compound; space group; case; theory; result
FeB-type HfSi; Pnma; -; G0W0@r2SCAN; "G0W0 quasiparticle lifetime of electrons 2 eV above the Fermi level 12.5 fs; mean free path for inelastic scattering of 2 eV electrons at the G0W0 level 6.8 nm; mean free path for inelastic scattering of 5 eV electrons at the G0W0 level 0.9 nm; G0W0 quasiparticle lifetime of holes 2 eV below the Fermi level 11.5 fs; hot-hole inelastic mean free path λh at 2 eV from one-shot GW 3.9 nm"
Sc3Se2S2; C2/m; -; G0W0@r2SCAN; "G0W0 quasiparticle lifetime of electrons 2 eV above the Fermi level 2.1 fs; mean free path for inelastic scattering of 2 eV electrons at the G0W0 level 0.3 nm; mean free path for inelastic scattering of 5 eV electrons at the G0W0 level 0.83 nm; G0W0 quasiparticle lifetime of holes 2 eV below the Fermi level 20.1 fs; hot-hole inelastic mean free path λh at 2 eV from one-shot GW 5.7 nm"
Ti3Pd2 intermetallic; P4/mmm; -; G0W0@r2SCAN; "G0W0 quasiparticle lifetime of electrons 2 eV above the Fermi level 2.94 fs; mean free path for inelastic scattering of 2 eV electrons at the G0W0 level 0.7 nm; mean free path for inelastic scattering of 5 eV electrons at the G0W0 level 0.4 nm; G0W0 quasiparticle lifetime of holes 2 eV below the Fermi level 3.5 fs; hot-hole inelastic mean free path λh at 2 eV from one-shot GW 1.7 nm"
scandium zirconium nitride (ScZr4N); C2/c; -; G0W0@r2SCAN; "G0W0 quasiparticle lifetime of electrons 2 eV above the Fermi level 3.7 fs; mean free path for inelastic scattering of 2 eV electrons at the G0W0 level 0.7 nm; mean free path for inelastic scattering of 5 eV electrons at the G0W0 level 0.2 nm; G0W0 quasiparticle lifetime of holes 2 eV below the Fermi level 2.0 fs; hot-hole inelastic mean free path λh at 2 eV from one-shot GW 0.4 nm"
Ti2Al3; P4/m; -; G0W0@r2SCAN; "G0W0 quasiparticle lifetime of electrons 2 eV above the Fermi level 4.38 fs; mean free path for inelastic scattering of 2 eV electrons at the G0W0 level 1.1 nm; mean free path for inelastic scattering of 5 eV electrons at the G0W0 level 0.5 nm; G0W0 quasiparticle lifetime of holes 2 eV below the Fermi level 4.6 fs; hot-hole inelastic mean free path λh at 2 eV from one-shot GW 1.8 nm"
NiZnSn; F-43m; -; G0W0@r2SCAN; "G0W0 quasiparticle lifetime of electrons 2 eV above the Fermi level 9.7 fs; mean free path for inelastic scattering of 2 eV electrons at the G0W0 level 9.3 nm; mean free path for inelastic scattering of 5 eV electrons at the G0W0 level 3.2 nm; G0W0 quasiparticle lifetime of holes 2 eV below the Fermi level 4.9 fs; hot-hole inelastic mean free path λh at 2 eV from one-shot GW 0.72 nm"
hafnium niobium carbide (HfNb2C3); P-3m1; -; G0W0@r2SCAN; "G0W0 quasiparticle lifetime of electrons 2 eV above the Fermi level 7.8 fs; mean free path for inelastic scattering of 2 eV electrons at the G0W0 level 3.8 nm; mean free path for inelastic scattering of 5 eV electrons at the G0W0 level 1.6 nm; G0W0 quasiparticle lifetime of holes 2 eV below the Fermi level 12.9 fs; hot-hole inelastic mean free path λh at 2 eV from one-shot GW 9.7 nm"
Sc3C2; R-3m; -; G0W0@r2SCAN; "G0W0 quasiparticle lifetime of electrons 2 eV above the Fermi level 4.1 fs; mean free path for inelastic scattering of 2 eV electrons at the G0W0 level 1.5 nm; mean free path for inelastic scattering of 5 eV electrons at the G0W0 level 0.3 nm; G0W0 quasiparticle lifetime of holes 2 eV below the Fermi level 3.6 fs; hot-hole inelastic mean free path λh at 2 eV from one-shot GW 0.8 nm"
zirconium titanium antimonide (ZrTi2Sb); P42/mmc; start: r²SCAN; G0W0@r2SCAN; "G0W0 quasiparticle lifetime of electrons 2 eV above the Fermi level 3.9 fs; mean free path for inelastic scattering of 2 eV electrons at the G0W0 level 0.8 nm; G0W0 quasiparticle lifetime of holes 2 eV below the Fermi level 2.2 fs; hot-hole inelastic mean free path λh at 2 eV from one-shot GW 0.5 nm; mean free path for inelastic scattering of 5 eV electrons at the G0W0 level 0.4 nm"
L12 ScAl3; Pm-3m; -; G0W0@r2SCAN; "G0W0 quasiparticle lifetime of electrons 2 eV above the Fermi level 11.0 fs; mean free path for inelastic scattering of 2 eV electrons at the G0W0 level 5.6 nm; mean free path for inelastic scattering of 5 eV electrons at the G0W0 level 1.1 nm; G0W0 quasiparticle lifetime of holes 2 eV below the Fermi level 10.1 fs; hot-hole inelastic mean free path λh at 2 eV from one-shot GW 7.6 nm"
Cu3Al intermetallic; Pmmn; -; G0W0@r2SCAN; "G0W0 quasiparticle lifetime of electrons 2 eV above the Fermi level 12.4 fs; mean free path for inelastic scattering of 2 eV electrons at the G0W0 level 14.0 nm; mean free path for inelastic scattering of 5 eV electrons at the G0W0 level 3.9 nm; G0W0 quasiparticle lifetime of holes 2 eV below the Fermi level 18.2 fs; hot-hole inelastic mean free path λh at 2 eV from one-shot GW 5.6 nm"
ScTi3N4; I4/mmm; -; G0W0@r2SCAN; "G0W0 quasiparticle lifetime of electrons 2 eV above the Fermi level 2.8 fs; mean free path for inelastic scattering of 2 eV electrons at the G0W0 level 0.6 nm; mean free path for inelastic scattering of 5 eV electrons at the G0W0 level 0.3 nm; G0W0 quasiparticle lifetime of holes 2 eV below the Fermi level 4.8 fs; hot-hole inelastic mean free path λh at 2 eV from one-shot GW 3.08 nm"
HfMoN2; Pnma; -; G0W0@r2SCAN; "G0W0 quasiparticle lifetime of electrons 2 eV above the Fermi level 6.4 fs; mean free path for inelastic scattering of 2 eV electrons at the G0W0 level 1.7 nm; mean free path for inelastic scattering of 5 eV electrons at the G0W0 level 0.6 nm; G0W0 quasiparticle lifetime of holes 2 eV below the Fermi level 8.1 fs; hot-hole inelastic mean free path λh at 2 eV from one-shot GW 2.1 nm"
sigma-Ta2Al; P42/mnm; -; G0W0@r2SCAN; "G0W0 quasiparticle lifetime of electrons 2 eV above the Fermi level 7.7 fs; mean free path for inelastic scattering of 2 eV electrons at the G0W0 level 3.3 nm; mean free path for inelastic scattering of 5 eV electrons at the G0W0 level 0.4 nm; G0W0 quasiparticle lifetime of holes 2 eV below the Fermi level 5.0 fs; hot-hole inelastic mean free path λh at 2 eV from one-shot GW 0.8 nm"
zirconium rhodium germanide (ZrRhGe); Pnma; -; G0W0@r2SCAN; "G0W0 quasiparticle lifetime of electrons 2 eV above the Fermi level 6.2 fs; mean free path for inelastic scattering of 2 eV electrons at the G0W0 level 1.5 nm; mean free path for inelastic scattering of 5 eV electrons at the G0W0 level 0.5 nm; G0W0 quasiparticle lifetime of holes 2 eV below the Fermi level 5.5 fs; hot-hole inelastic mean free path λh at 2 eV from one-shot GW 1.0 nm"
Cr3Si-type Mo3Os; -; -; G0W0@r2SCAN; "G0W0 quasiparticle lifetime of electrons 2 eV above the Fermi level 6.9 fs; mean free path for inelastic scattering of 2 eV electrons at the G0W0 level 2.9 nm; mean free path for inelastic scattering of 5 eV electrons at the G0W0 level 1.1 nm; G0W0 quasiparticle lifetime of holes 2 eV below the Fermi level 10.2 fs; hot-hole inelastic mean free path λh at 2 eV from one-shot GW 2.7 nm"
Ti2InC MAX phase; -; -; G0W0@r2SCAN; "G0W0 quasiparticle lifetime of electrons 2 eV above the Fermi level 6.4 fs; mean free path for inelastic scattering of 2 eV electrons at the G0W0 level 1.9 nm; mean free path for inelastic scattering of 5 eV electrons at the G0W0 level 0.5 nm; G0W0 quasiparticle lifetime of holes 2 eV below the Fermi level 6.9 fs; hot-hole inelastic mean free path λh at 2 eV from one-shot GW 3.2 nm"
MgNi5Be4; P4/mmm; -; G0W0@r2SCAN; "G0W0 quasiparticle lifetime of electrons 2 eV above the Fermi level 6.6 fs; mean free path for inelastic scattering of 2 eV electrons at the G0W0 level 6.2 nm; mean free path for inelastic scattering of 5 eV electrons at the G0W0 level 1.2 nm; G0W0 quasiparticle lifetime of holes 2 eV below the Fermi level 5.7 fs; hot-hole inelastic mean free path λh at 2 eV from one-shot GW 0.78 nm"
yttrium cobalt boride (YCo2B2); I4/mmm; -; G0W0@r2SCAN; "G0W0 quasiparticle lifetime of electrons 2 eV above the Fermi level 5.5 fs; mean free path for inelastic scattering of 2 eV electrons at the G0W0 level 2.49 nm; mean free path for inelastic scattering of 5 eV electrons at the G0W0 level 1.1 nm; G0W0 quasiparticle lifetime of holes 2 eV below the Fermi level 6.1 fs; hot-hole inelastic mean free path λh at 2 eV from one-shot GW 1.2 nm"
tsumoite (BiTe); -; -; G0W0@r2SCAN; "G0W0 quasiparticle lifetime of electrons 2 eV above the Fermi level 21.1 fs; mean free path for inelastic scattering of 2 eV electrons at the G0W0 level 11.4 nm; mean free path for inelastic scattering of 5 eV electrons at the G0W0 level 2.1 nm; G0W0 quasiparticle lifetime of holes 2 eV below the Fermi level 27.6 fs; hot-hole inelastic mean free path λh at 2 eV from one-shot GW 15.2 nm"
scandium carbide (Sc3C); C2/m; start: r²SCAN; G0W0@r2SCAN; "G0W0 quasiparticle lifetime of electrons 2 eV above the Fermi level 2.4 fs; mean free path for inelastic scattering of 2 eV electrons at the G0W0 level 0.5 nm; G0W0 quasiparticle lifetime of holes 2 eV below the Fermi level 3.5 fs; hot-hole inelastic mean free path λh at 2 eV from one-shot GW 0.6 nm; mean free path for inelastic scattering of 5 eV electrons at the G0W0 level 0.1 nm"
strontium gallium silicide (Sr4GaSi3); Pmm2; -; G0W0@r2SCAN; "G0W0 quasiparticle lifetime of electrons 2 eV above the Fermi level 4.2 fs; mean free path for inelastic scattering of 2 eV electrons at the G0W0 level 1.8 nm; mean free path for inelastic scattering of 5 eV electrons at the G0W0 level 0.7 nm; G0W0 quasiparticle lifetime of holes 2 eV below the Fermi level 3.2 fs; hot-hole inelastic mean free path λh at 2 eV from one-shot GW 1.0 nm"
Sc3Ir2 intermetallic; I4/mmm; -; G0W0@r2SCAN; "G0W0 quasiparticle lifetime of electrons 2 eV above the Fermi level 5.1 fs; mean free path for inelastic scattering of 2 eV electrons at the G0W0 level 1.3 nm; mean free path for inelastic scattering of 5 eV electrons at the G0W0 level 0.5 nm; G0W0 quasiparticle lifetime of holes 2 eV below the Fermi level 9.3 fs; hot-hole inelastic mean free path λh at 2 eV from one-shot GW 3.9 nm"
thallium molybdenum sulfide (TlMo3S3); P63/m; -; G0W0@r2SCAN; "G0W0 quasiparticle lifetime of electrons 2 eV above the Fermi level 28.3 fs; mean free path for inelastic scattering of 2 eV electrons at the G0W0 level 7.0 nm; mean free path for inelastic scattering of 5 eV electrons at the G0W0 level 0.9 nm"